First-principles data

Mg2NiSi2 (space group C2/m) was studied in DFT-r2SCAN, where its unscreened plasma energy of free electrons equals 4.79 eV, its least unscreened plasma energy over polarisations equals 3.89 eV, its lowest plasmon equals 16.42 eV, its sunlight absorbed by an opaque piece equals 45 %, its daylight through a 10 nm film equals 26 % and its width of hyperbolic range equals 0.00 eV.
ScZr2Zn (space group I4/mmm) was studied in DFT-r2SCAN, where its plasma frequency equals 2.63 eV, its rms Fermi velocity equals 2.80 ×10⁵ m/s, its resistivity times mean free path equals 20.9 ×10⁻¹⁶ Ω m², its lowest plasma frequency equals 1.59 eV, its highest plasma frequency equals 3.02 eV and its resistivity times mean free path along best axis equals 16.2 ×10⁻¹⁶ Ω m².
La3Mg2Ni4 (space group C2/m) was studied in DFT-r2SCAN, where its shear modulus equals 15.2 GPa, its Young's modulus equals 41.8 GPa, its Poisson ratio equals 0.38, its density equals 6.08 g/cm³, its hydrostatic bulk modulus equals 52.2 GPa and its universal anisotropy index equals 3.7.
CaMgAgAu (space group F-43m) was studied in DFT-r2SCAN, where its nearest neighbours (Ca–Au) equals 3.01 Å and its nearest neighbours (Mg–Ag) equals 3.01 Å.
Sc4PdCu2Ag (space group R-3m) was studied in DFT-r2SCAN, where its field gradient's asymmetry (Ag) equals 0.00.
Zn2Ge3O8 (space group C2/m) was studied in DFT-r2SCAN, where its bulk modulus equals 172 GPa.
CaY4Si3O13 (space group P6_3) was studied in DFT-r2SCAN, where its formation energy equals -3.58 eV per atom.
Within r2SCAN shifted to the HSE06 gap with spin–orbit coupling, TlBe2F5 (space group C2/c) is found to have an onset of direct absorption at 1 per μm of 6.39 eV, a calculated onset above band gap of 0.65 eV, an onset of direct absorption at 10 per μm of 6.40 eV, a direct absorption at 589 nm of 0.00 per μm and an efficiency of an ideal solar cell 0.5 μm thick by direct absorption of 0.0 %.
Within DFT-r2SCAN, HfRh2Si2 (space group I4/mmm) is found to have a shear modulus of 99.0 GPa, a Young's modulus of 257 GPa, a Poisson ratio of 0.30, a density of 9.73 g/cm³, a hydrostatic bulk modulus of 210 GPa and a universal anisotropy index of 0.26.
Within DFT-r2SCAN, Ca2MnB10 (space group Pbam) is found to have a mean Bader basin volume (Ca) of 12.4 Å³, a mean Bader basin volume (Mn) of 11.3 Å³ and a mean Bader basin volume (B) of 9.8 Å³.
Cu2Zn5 (space group C2/c) was studied in DFT-r2SCAN, where its interband ε2 (0.5 eV) equals 43, its interband ε2 (0.75 eV) equals 11, its interband ε2 (1 eV) equals 5.1, its interband ε2 (1.25 eV) equals 3.3, its interband ε2 (1.5 eV) equals 3.4 and its interband ε2 (2 eV) equals 11.
MgNiPuO6 (space group C2/c) was studied in r2SCAN+U, where its energy above hull equals 90 meV/atom, its density equals 6.91 g/cm³ and its formation energy with spin-orbit coupling equals -2.175 eV/atom.
Cs5Ce2Cl12 (space group C2/m) was studied in r2SCAN+U, where its states at the Fermi level equals 0.59 per eV per atom.
La6BiSb2As3 (space group C2/m) was studied in r2SCAN+rVV10, where its elastic constant (C46) equals -9.7 GPa.
Within DFT-r2SCAN, Ba2MgZn2 (space group C2/c) is found to have a states at the Fermi level per eV per atom of its element (Ba 5d) of 1.41 and a states at the Fermi level per eV per atom of its element (Zn 3d) of 0.006.
Ca2Au3Zn5 (space group P-4m2) was studied in DFT-r2SCAN, where its states at Fermi level with spin-orbit coupling equals 0.38 per eV per atom.